Calculated properties

compound; symmetry; method; remark; mixing energy relative to SnO2 and HfO2 in the Pbcn structure [meV/atom]
HfSn3O8; No. 3; OFR2; doubtful: it includes the strain energy of another functional's geometry; 9.509